1. Sc4S3 [Cmmm]: DFT-r2SCAN V/N 19 Å^3/atom
2. Sn6Se5Te [P-3m1]: DFT-PBEsol V/N 27 Å^3/atom
3. InGa6As5Bi2 [Imm2]: DFT-r2SCAN V/N 26 Å^3/atom
4. SrMnNiGe2 [F222], F222 order: DFT-r2SCAN V/N 19 Å^3/atom
5. Mg2LaTaO6 [R-3], +2% uniaxial strain along [11-20]: DFT-r2SCAN V/N 13 Å^3/atom
6. ZrSe2 [R3m]: DFT (LDA) V/N 24 Å^3/atom
7. Al6GaP7 [R3m]: DFT-r2SCAN V/N 20 Å^3/atom
8. Ga4SbAs3 [Cm], +1.5% uniaxial strain along [001]: N12 V/N 24 Å^3/atom